Calculated properties

Within transition-state theory on optB88-vdW//r²SCAN+rVV10, (tert-butylimido)tris(dimethylamido)tantalum adsorbed on a full inhibitor layer of butanethiol (bound by BuSH → C4H9S* + ½ H2; 6.1 per nm²), less one molecule per cell, on bare W(110) (1.48 nm² cell) (remark: not checked against measurements; the reference layer relaxed to a lower form; with estimated vibrations) is found to have a log10 of the molecular desorption rate constant in s⁻¹ at 150 °C of 9.5, a log10 of the molecular desorption rate constant in s⁻¹ at 250 °C of 11.5 and a log10 of the molecular desorption rate constant in s⁻¹ at 350 °C of 12.8.